Calculated properties

With rev-vdW-DF2, we obtain for the CCHCHC adsorbate on Ru(10-11) a d(C_ads–Ru_surf), shortest of 2.07 Å, a C–C bond length in the adsorbate of 1.44 Å and a d_C–H of the adsorbed species of 1.09 Å.